HSE06 run on intermetallic Sc4RhAu2Ag [No. 166], (11-20) facet, 4.7 Å thick layer finished: calculated band gap = 0.0 eV
MACE-MPA-0 (machine-learned potential) run on intermetallic ZrV2Mn [No. 71] finished: bulk modulus = 147 GPa